First-principles data

compound & symmetry & system & method & result \\
\hline
YB3O6 & Ibam & +2.4% biaxial strain in the (100) plane & r2SCAN+SOC & CBM effective mass 1.08 m0 \\
Li$_{2}$Sr$_{2}$PAs & Pmm2, No. 25 & - & PBE & formation energy per atom -0.9 eV per atom \\